DFT results

We ran HISS on a C-on-O substitution (C_O) in HfZrO4 (space group Pc, #7) (O site, 2 Hf + 2 Zr neighbours at a mean 2.19 Å, net moment 1 μB at charge +5 and 0 μB at charge +4) (remark: it has rearranged away from the named sites; one charge is never the lowest (negative U); an unsure charge correction; a lower structure may be missing; this method missed its lab check) and found that its transition level ε(5+/4+) measured from the VBM is 2.31 eV and its transition level ε(5+/4+) measured down from the CBM is 4.19 eV.
When the ligand transfer F* + SiI(CH3)3 → I* + SiF(CH3)3, which hands I to a top Zn atom (originally bonded to 4 F and 1 O) on fluorinated ZnO(10-10) in the wurtzite structure, 11.9×10¹⁴ F/cm² (1.34 nm² surface cell) is calculated with RPBE//r²SCAN+rVV10 (remark: r2SCAN+rVV10 missed its lab check on barriers; a higher saddle may lie on the way; a more strongly bound state lies off this path; the surface is metastable, as it has a lower form), the effective barrier including desorption, defined as the largest rise from any state to a later state is 1.14 eV.
When the recoil ejection of SiF3 from the surface of H-passivated Si(110) (initially one H per top-layer Si) with HF added at a coverage of 3.2 nm⁻² (single trajectory, recoil energy 5.712 eV, whole SiF3 group kicked along the outward surface normal, 1 Si–Si bond to the surface, group's Si atom 0.97 Å below the topmost atom, 1.25 nm² cell, 0 K) is calculated with r²SCAN molecular dynamics, the largest substrate-atom displacement u_max at the instant the emitted SiF3 gets clear is 1.80 Å.
When a Zn atom (neighbours O at 1.88, 1.93 and 1.98 Å; nearest metal Ga at 2.66 Å; 4.66 Å from the defect) with the most spin in its sphere at an O vacancy holding one H (charge 0; as H on metal; the missing O was bonded to 2 Ga and 1 Zn; nearest metals Ga at 1.7 Å, Zn at 2.0 Å, Ga at 2.3 Å, Zn at 3.2 Å and Ga at 3.3 Å) in amorphous In-Ga-Zn oxide (In:Ga:Zn = 1:3:6) is calculated with HSE06 on r²SCAN geometries (remark: not checked against measurements; a learned potential made the glass; the isotropic part lacks core polarization; this form is never the stable one in HSE06), the isotropic part of the ⁶⁷Zn hyperfine interaction is 314 MHz, the principal ⁶⁷Zn hyperfine coupling constant of smallest magnitude is 300 MHz, the principal ⁶⁷Zn hyperfine coupling constant of intermediate magnitude is 301 MHz and the principal value of A(⁶⁷Zn) with the largest magnitude is 341 MHz.
We ran ωB97X-D3(BJ) on the TiCl4 + CH3SH → Ti(CH3S)Cl3 + HCl TS (protolysis, gas phase) (on the singlet potential energy surface) and found that its length of the Ti-Cl bond being cleaved is 2.67 Å, its Ti–Cl Mayer BO (bond being broken) is 0.48, its length of the H-S bond being cleaved is 1.74 Å, its H–S Mayer BO (bond being broken) is 0.33, its d(Ti–S) of the forming bond is 2.38 Å and its Mayer bond order (MBO) of the Ti–S bond being formed is 0.91.
We ran r²SCAN+rVV10 on a surface O atom (bonded to 2 H and Ge; donating an H bond to Br, donating an H bond to O; level with the adsorbate-free surface's top heavy atom) beside reacted HBr (split into Br (with no bond to the surface) and H (on O)) on Ge(100)(2×1) with 0.5 ML OH and 0.5 ML H paired on each dimer, with OH confined to one side of the row (surface coverage 0.78 nm⁻²) (remark: other products may be lower) and found that its smallest bonded O–H distance is 0.99 Å, its length of the longest oxygen–hydrogen bond is 1.02 Å, its interatomic distance between bonded O and Ge atoms is 1.96 Å, its r(H···O) as hydrogen-bond donor is 1.81 Å and its r(H···Br) as hydrogen-bond donor is 2.04 Å.
We ran HSE06 on r²SCAN+rVV10 geometries on SnS-structured monolayer SnSiSeTe with Si and Te uppermost and Sn and Se lowermost (structural relaxation initialized in a polar state) (remark: not checked against measurements; another form is lower than the polar one) and found that its in-plane polarization P_2D is 386 pC/m, its electrostatic potential difference (top vacuum minus bottom vacuum) is -0.656 V and its Z_eff per metal atom over its polar displacement is 5.7 e.
We ran PBEsol on HSE06 geometries on Fe on Ga's site next to Li on Ga's site in wurtzite GaN (space group P63mc) (charge +1, spin 3, about Cs symmetry, nucleus: N with 1 Fe at 1.84 Å, 2 Ga at 1.96 Å and 1 Li at 2.04 Å, 1.84 Å from the atom with the most spin) (remark: may be spin-contaminated; not a gapped ground state in this method) and found that its ¹⁴N isotropic hyperfine coupling constant is 2.81 MHz, its ¹⁴N anisotropic hyperfine constant b (A∥ = a + 2b) is -1.53 MHz, its e²Qq/h (¹⁴N) is 1.57 MHz and its integrated spin magnetization in the atom's Voronoi volume is 0.114 electrons.
We ran HSE06 on r²SCAN geometries on GaAs (F-43m) with Y on 6.25% of the Ga sites (1.4×10²¹ cm⁻³) (periodic array of neutral dopants, at the undoped r2SCAN lattice, no spin-orbit coupling) (remark: not checked against measurements) and found that its ratio of free-carrier concentration in the host bands to dopant concentration is 0.00, its calculated intrinsic band gap of the host material is 1.300 eV and its calculated energy gap between the highest occupied and lowest unoccupied bands of the doped cell on the k-point mesh is 1.525 eV.
When a Sb-on-N substitution (Sb_N) in wurtzite AlN (space group P6_3mc, #186) (charge +2, spin 1, about Cs symmetry, nucleus: Sb with 4 Al at 2.44 to 2.56 Å, part of the defect and with the most spin) is calculated with r²SCAN on HSE06 geometries (remark: the isotropic part lacks core polarization; in a test radical the isotropic part was over 25% off the all-electron value), the isotropic ¹²¹Sb hyperfine coupling constant is -91.6 MHz and the axial hyperfine parameter b of ¹²¹Sb (A∥ = A_iso + 2b) is -226 MHz.
When Sr on Si's site in 4H-SiC (space group P63mc) (4H polytype, quasi-cubic (k) Si site, charge -2) is calculated with PBEsol (partly with r²SCAN force constants) + T-matrix (remark: not checked against measurements; the defect's scattering is probably a little low; a charged defect's resonance can depend on the cell's size; from a small supercell, whose images affect the defect strongly), the lowest phonon scattering resonance frequency (sharp or broad) from phase-shift analysis is 3.0 THz.
We ran harmonic transition-state theory on optB88-vdW//rev-vdW-DF2 on the reaction AlH(CH3)2* → Al(CH3)2* + H* on Al/Sc-terminated Al3Sc(111) precovered with 5.2 I per nm² (1.16 nm² cell) (remark: the same calculation in rev-vdW-DF2 missed its lab check on clean surfaces' barriers; any barrier to entering the layer is left out) and found that its log₁₀ of the reaction probability per gas-surface collision at 300 °C, without blocking by the layer is 0.0.